Calculated properties

## (0001)-oriented crystalline SiO2 (α-quartz) with 9.7 geminal surface hydroxyls per nm², surface O atom (bonded to Si, and to Zr of the adsorbate; accepting an H bond from O; 0.3 Å above the adsorbate-free surface's top heavy atom) beside reacted Zr(NEtMe)4 (turned into C12H33N4Zr (with H from the slab, on O)), coverage 0.70 per nm²
r2SCAN on r2SCAN+rVV10 geometries results
remark: other products may be lower
Bader charge of O (ground state): -1.53 e
Bader charge of O (with the core hole, counting its charge): -0.88 e

## bare monoclinic HfO2(-111), surface O atom (bonded to 2 Hf, and to W of the adsorbate; level with the adsorbate-free surface's top heavy atom) beside intact adsorbed WF6, coverage 0.76 per nm²
r2SCAN on r2SCAN+rVV10 geometries results
remark: at best metastable, as a reacted form is lower
Bader charge of O (ground state): -1.13 e
Bader charge of O (with the core hole, counting its charge): -0.72 e